Computed values

Nb2Ta2SeS11 [Pm] was studied in r2SCAN+D3(BJ), where its average bond length from Ta to its 8 closest atoms equals 2.535 angstrom and its average bond length from Nb to its 8 closest atoms equals 2.556 angstrom.